According to PBEsol, Ni3Ru5 (space group #12) has a ΔE_f of 0.16 eV/atom.
At the PBEsol+DMFT level, CoCaLiH6 (space group #216) shows a long-time d-shell moment in the paramagnet (maximum over sites) of 0.040 μB and a largest instantaneous d-shell magnetic moment of 1.183 μB.
At the r²SCAN level, Mo_Sn in strontium stannate (space group #74) (site fraction 1/8) shows a M_tot per cell of 2 μB.
At the rev-vdW-DF2 level, Mo_W in WTaSe4 (space group #187) (site fraction 1/4) shows a substitution energy of -0.41 eV.
At the HSE06 level, Cu2Nb(11-20) surface (space group #191) (6.4 Å thick layer) shows an electron work function of 4.68 eV.
According to r²SCAN, Ni3Fe2Cu3 (space group Cmmm) has a bulk elastic modulus of 182 GPa.
At the TASK level, W_Mo in AlMo2Nb2C3 (space group #194) (x_W = 25%) shows a density of states N(E) averaged over approximately E_F ± 0.4 eV of 0.416 states/eV per atom.
At the optB86b-vdW level, W_Sc in zircon-type scandium vanadate (space group #141) (site fraction 1/6) (remark: doubtful: it includes the strain energy of another functional's geometry) shows a substitution energy of 6.45 eV.
At the r²SCAN level, Ta2MoW2CrN6 (space group C2/m) shows an atomic volume of 10.0 Å3/atom.
According to PBEsol, ULi2Te3(010) surface (space group #12) (12.7 Å thick layer) has a surface formation energy of 0.85 J/m^2.
According to LDA, ZnIrCrTi (space group #216) has a density of states N(E) averaged over approximately E_F ± 0.2 eV of 0.356 states/eV per atom, a ⟨v_F⟩ of 2.268 10⁵ m/s, a spin polarisation in the vicinity of the Fermi level of -67.98 % and a maximum spin magnetic moment on a single atom of 2.718 μB.
At the SevenNet-l3i5 (machine-learned potential) level, neutral B_i in Cu4Pd (space group #12) (30-atom supercell, Pd-rich conditions) shows a defect formation energy of 1.07 eV.
According to AM05, the (100) surface of Na2LiPSe4 (space group I-4) (7.1 Å film) has a CBM depth below vacuum of 3.36 eV.
At the PBEsol level, NbFeGe (space group Pnma) shows an atomic volume of 13.9 Å3/atom.
According to PBEsol, PuTe2 (space group P4/nmm) has a density of states N(E) averaged over approximately E_F ± 0.2 eV of 2.417 states/eV per atom, a spin polarisation in the vicinity of the Fermi level of 93.52 % and a maximum spin magnetic moment on a single atom of 5.028 μB.
At the r²SCAN level, neutral Se_i in MnCs2Se2 (space group #72) (30-atom host supercell) (remark: not the ground state) shows a largest displacement magnitude among host-lattice atoms of 1.573 Å.
According to HSE06, the (100) surface of BaSr2Pd2 (space group Cmc21) (8.9 Å film) (remark: doubtful: it includes the strain energy of another functional's geometry) has a surface formation energy of 0.54 J/m^2.
According to AM05, Al2In3P4As(100) surface (space group #44) (8.1 Å thick layer) (remark: doubtful: it includes the strain energy of another functional's geometry) has a surface formation energy of 0.72 J/m^2.
According to vdW-DF-cx, Cu2Au2Cs4TeSe2S (space group #1) has an electron effective mass of 0.48 m₀.
At the r²SCAN level, W6TaTi (space group #123) shows a lattice constant a of 4.492 Å and a c lattice constant of 6.355 Å.
At the r²SCAN+SOC level, AuBe12 (space group #139) shows a density of states N(E) averaged over approximately E_F ± 0.4 eV of 0.222 states/eV per atom.
At the HSEsol level, Au_Ni (next to 4 Mo and 8 Pt) in Ni3Pt4Mo (space group #12) (site fraction 1/12) shows a density of states N(E) averaged over approximately E_F ± 0.4 eV of 0.367 states/eV per atom, a spin polarisation in the vicinity of the Fermi level of 5.40 %, a M_tot per cell of 19.51 μB and a maximum spin magnetic moment on a single atom of 1.367 μB.
At the SevenNet-0 (machine-learned potential) level, GaIn3P3Sb (space group #38) shows an elastic Debye temperature θ_D of 234.3 K.
According to PBEsol, Cr2MoW3(110) surface (space group #123) (8.6 Å thick layer) has an electron work function of 4.87 eV.
At the rev-vdW-DF2 level, Hf4C2SiGe (space group #187) (remark: doubtful: it includes the strain energy of another functional's geometry) shows a ΔE_f of -0.91 eV/atom.
According to PBEsol, pyrite-type ruthenium disulfide(110) surface (5.9 Å thick layer) has a surface formation energy of 2.10 J/m^2.
At the HSE06 level, InBi3Se6(010) surface (space group #11) (6.2 Å thick layer) shows a CBM depth below vacuum of 4.19 eV.
According to MS-PBEl, ZnCoIrZr(110) surface (space group #216) (6.5 Å thick layer) (remark: doubtful: it includes the strain energy of another functional's geometry) has a surface formation energy of 2.15 J/m^2.
According to BLYP, ZnPdLa2 (space group #11) (remark: doubtful: it includes the strain energy of another functional's geometry) has a ΔE_f of -0.62 eV/atom.
According to PBEsol, Mo3SiGe5 (space group #5) has a highest Γ-point phonon frequency of the simulation cell of 350.0 1/cm and an energy of mixing ΔE_mix (reference states: MoSi2 and MoGe2, both in space group P6222) of 13.26 meV atom⁻¹.
At the HSE06 level, Bi substituting for Ge in chalcopyrite CdGeAs2 (space group I-42d) (1 in 10) shows a substitution energy of 1.36 eV.
According to HSE06, Ba3Mg6Pt3AgAu2 (space group Fmm2) has a ΔE_f of -0.65 eV/atom.